With r2SCAN+rVV10, we obtain for one H atom on free-standing monolayer h-BN with a four-atom hole (one N and its three neighbours) whose 6 rim atoms each carry one H (remark: not checked against measurements; roughly relaxed, and needn't be a minimum or a saddle) an energy versus the free atom at the pore neck of the widest channel of 0.01 eV.

Calculations on an In atom (bonded to 5 O; to 6 O without the defect; 2.57 Å from the defect) at an O vacancy (charge +2; the missing O was bonded to 1 In and 3 Zn; nearest metals Zn at 2.1 Å, Zn at 2.3 Å, In at 2.6 Å, Zn at 2.9 Å and Zn at 2.9 Å) in amorphous In-Zn oxide (In:Zn = 1:2) with LAK on r2SCAN geometries (remark: such values missed their lab check, which had only other elements; a learned potential made the glass) yield a quadrupole coupling constant C_Q of ¹¹⁵In of -169 MHz.

With r²SCAN, we obtain for V migration by the interstitial mechanism in monoclinic ZrO2 [P21/c] (path: the lowest for long-range travel along one line, charge +2) (remark: a rival form or path lies close; the supercell may bias an open shell's anisotropy; not checked against measurements) a dE_m/dε for in-plane biaxial strain, (001) plane (ε > 0 in tension) of -97 meV/% and a strain coefficient of the migration energy under uniaxial tension along [100] of -102 meV/%.

Calculations on the surface step CHCHCH* → C<sub>2</sub>H<sub>2</sub>* + CH* on silicon/titanium-terminated C54-TiSi<sub>2</sub>(131), cell axes a < b < c with RPBE//rev-vdW-DF2 (remark: a much lower path may exist) yield a transition-state energy relative to the adsorbed reactant of 1.25 eV.

With PBEsol, we obtain for the band of the torsion of OH bonded to Hf (the lower in wavenumber of 2 such; one mode per cell) at the reacting site after the step O-Hf(C5H5)(NMe2)(OH)* + H2O → O-Hf(C5H5)(OH)2* + HNMe2 (earlier: HfCp(NMe2)3 binds at O-H and loses NMe2 as HNMe2, then H2O replaces the grafted group's NMe2 with OH, releasing HNMe2) on alpha-cristobalite SiO<sub>2</sub> (101) surface carrying 4.9 × 10¹⁴ single silanols/cm² (1.6 nm² surface cell) (remark: such values missed their lab check in r2SCAN+rVV10; the product may have lower forms; less sure, as it couples to atoms that were held) an ω<sub>harm</sub> of 517 cm^-1.

Calculations on the reaction of Zr(CH<sub>3</sub>O)Cl<sub>3</sub> with CH<sub>3</sub>OH to form Zr(CH<sub>3</sub>O)<sub>2</sub>Cl<sub>2</sub> and HCl in the gas phase with PW6B95-D3(BJ)//ωB97X-D3(BJ) (remark: the same calculation in ωB97M-V missed its lab check on transition metals' reaction enthalpies) yield an enthalpy of reaction at 298 K of 9.9 kJ/mol.

With PBEsol, we obtain for Ag on a Cu site at the Σ5 (310)[001] symmetric tilt grain boundary of θ-phase CuAl<sub>2</sub> (solute concentration at the boundary of 1 atom/0.91 nm²) (remark: not checked against measurements) an energy change on moving the solute from a substitutional site in bulk CuAl<sub>2</sub> to the most stable segregation site of -0.07 eV.

Calculations on the aqueous cleavage of the In-O bond of In(OH)2(H2O)-OZn(OH)(H2O)2 (a cluster model of an oxide of In, Ga, Zn or Sn, such as IGZO or ITO) by H2O2 (keeping its O-O bond) (pathway with the entering group first bound to the metal, at 1 M etchant with 3 more explicit waters) with LC-ωPBE-D3(BJ)/SMD//B3LYP-D4 (remark: this method missed its lab check; includes the metal's uptake of water; the metal may hold too few waters; forms with a further bridge, which can be much lower, were left out) yield a relative Gibbs energy of the pre-reactive complex (25 °C, separated reactants as zero) of -7.3 kJ/mol, a ΔG of TS1 for In-O bond formation at 25 °C with respect to the separate reactants of 3.7 kJ/mol, a free energy of intermediate 1 (bond not yet cleaved, new ligand other than water bound to the metal) at 25 °C with respect to the separated reactants of 0.7 kJ/mol, a ΔG(separated reactants → Int2) at 25 °C, with the bond still intact and a new ligand other than water on the metal of -7.2 kJ/mol, a Gibbs energy ΔG of the In–O bond-breaking transition state TS3 at 25 °C referenced to infinitely separated reactants of 29.7 kJ/mol and a Gibbs free energy of the product complex relative to the separated reactants at 25 °C of 6.2 kJ/mol.